Computed values

Crystal, Case, Functional, Remark, r(Cl-Si) [Å], Interatomic distance of the Cl-Ru bond (adsorbate to substrate) [Å], Height above the topmost non-hydrogen atom of the adsorbate-free surface [Å]
bare Ru(0001) surface, "Cl atom (in C3H7Cl2Si; bonded to Si, and to Ru of the surface; one of 2 alike) of reacted Si(nPr)Cl3 (split into C3H7Cl2Si (on Ru) and Cl (on Ru)), coverage 0.99 per nm²", r2SCAN+rVV10, other products may be lower, 2.21, 2.53, 2.5